Calculated properties

Task: estimate the ωB97X-D3(BJ) result for gaseous NiPr2 (name: diisopropylaminyl radical).
Answer: Hirshfeld spin population per CH group 0.05 and Hirshfeld atomic spin population of nitrogen 0.75